Calculated properties

N(CH₃)₂ overlayer on θ-CuAl₂(001) with Al termination, slab area 1.46 × 10⁻¹⁴ cm² per cell | r2SCAN+rVV10//rev-vdW-DF2 (remark: not checked against measurements; the surface itself rearranges; at best metastable in rev-vdW-DF2; may be far too high, as forms that rebuild the surface were set aside) | average formation energy per adsorbate at a coverage of 6.2 nm⁻², relative to gas-phase CH₄, NH₃ and H₂: 1.60 eV
SiH/Mo₅Si₃(110) adlayer system with Si termination, slab area 1.01 × 10⁻¹⁴ cm² per cell | RPBE//rev-vdW-DF2 (remark: not checked against measurements; lies above a mixture of thinner and denser layers in rev-vdW-DF2) | average formation energy per adsorbate with respect to SiH₄ and H₂ gases, 4.0 adsorbates/nm²: -0.16 eV
an adlayer of OH on Si-terminated CoSi2(111), 1.12 nm² cell | RPBE//rev-vdW-DF2 (remark: not checked against measurements; the surface itself rearranges) | average formation energy per adsorbate with respect to H₂O and H₂ gases, 13.5 adsorbates/nm²: -0.65 eV
an adlayer of OH on Al-terminated γ-TiAl(110), 1.37 nm² cell | optB88-vdW//rev-vdW-DF2 (remark: not checked against measurements; the surface itself rearranges; lies above a mixture of thinner and denser layers in rev-vdW-DF2) | average formation energy per adsorbate with respect to H₂O and H₂ gases, 4.4 adsorbates/nm²: -1.54 eV | average formation energy per adsorbate with respect to H₂O and H₂ gases, 6.6 adsorbates/nm²: -1.55 eV
O adatom layer on the Si/Ti-terminated TiSi₂(131) slab (Strukturbericht C54, bulk lattice parameters a < b < c), slab area 1.11 × 10⁻¹⁴ cm² per cell | r2SCAN+rVV10//rev-vdW-DF2 (remark: not checked against measurements) | E_f per adsorbate at 0.9 nm⁻² (average, referenced to O₂(g)): -4.47 eV | E_f per adsorbate at 2.7 nm⁻² (average, referenced to O₂(g)): -4.41 eV | E_f per adsorbate at 5.4 nm⁻² (average, referenced to O₂(g)): -4.22 eV
an adlayer of atomic C on Ir(211), 1.09 nm² cell | optB88-vdW//rev-vdW-DF2 (remark: the surface itself rearranges) | average formation energy per adsorbate with respect to CH₄ and H₂ gases, 16.4 adsorbates/nm²: 2.29 eV | average formation energy per adsorbate with respect to CH₄ and H₂ gases, 17.4 adsorbates/nm²: 2.35 eV
C5H4CH3(ads) layer on the Rh(111) slab, slab area 1.01 × 10⁻¹⁴ cm² per cell | r2SCAN+rVV10//rev-vdW-DF2 (remark: not checked against measurements; a forced packing, past saturation; the slab's lower magnetic state isn't used) | average formation energy per adsorbate with respect to CH₄ and H₂ gases, 4.0 adsorbates/nm²: 5.85 eV
molybdenum (111) surface with adsorbed HCOO, slab area 1.2 × 10⁻¹⁴ cm² per cell | optB88-vdW//rev-vdW-DF2 (remark: the surface itself rearranges; a forced packing, past saturation) | average formation energy per adsorbate at a coverage of 12.5 nm⁻², relative to gas-phase H₂O, CH₄ and H₂: 1.00 eV
adlayer of atomic Si on Si-terminated TiSi(210) (axes b < c < a), slab area 0.97 × 10⁻¹⁴ cm² per cell | optB88-vdW//rev-vdW-DF2 (remark: not checked against measurements; lies above a mixture of thinner and denser layers in rev-vdW-DF2) | average formation energy per adsorbate with respect to SiH₄ and H₂ gases, 4.1 adsorbates/nm²: -0.10 eV | average formation energy per adsorbate with respect to SiH₄ and H₂ gases, 6.2 adsorbates/nm²: -0.06 eV | average formation energy per adsorbate with respect to SiH₄ and H₂ gases, 8.2 adsorbates/nm²: -0.05 eV | average formation energy per adsorbate with respect to SiH₄ and H₂ gases, 10.3 adsorbates/nm²: -0.11 eV | average formation energy per adsorbate with respect to SiH₄ and H₂ gases, 12.3 adsorbates/nm²: -0.11 eV
adlayer of atomic N on N-terminated ε-TaN(10-11), slab area 1.12 × 10⁻¹⁴ cm² per cell | r2SCAN+rVV10//rev-vdW-DF2 (remark: not checked against measurements; lies above a mixture of thinner and denser layers in rev-vdW-DF2) | E_f per adsorbate at 5.4 nm⁻² (average, referenced to N₂(g)): -0.92 eV
an adlayer of CH on Ni/Si-terminated NiSi(010) (axes b < a < c), 1.16 nm² cell | r2SCAN+rVV10//rev-vdW-DF2 (remark: not checked against measurements; the surface itself rearranges; lies above a mixture of thinner and denser layers in rev-vdW-DF2) | average formation energy per adsorbate with respect to CH₄ and H₂ gases, 11.3 adsorbates/nm²: 1.69 eV
cyclopentadienyl adsorbates on the Al/Sc-terminated Al₃Sc(111) surface, slab area 1.16 × 10⁻¹⁴ cm² per cell | optB88-vdW//rev-vdW-DF2 (remark: not checked against measurements) | average formation energy per adsorbate with respect to CH₄ and H₂ gases, 0.9 adsorbates/nm²: 4.32 eV | average formation energy per adsorbate with respect to CH₄ and H₂ gases, 1.7 adsorbates/nm²: 4.38 eV | average formation energy per adsorbate with respect to CH₄ and H₂ gases, 2.6 adsorbates/nm²: 4.45 eV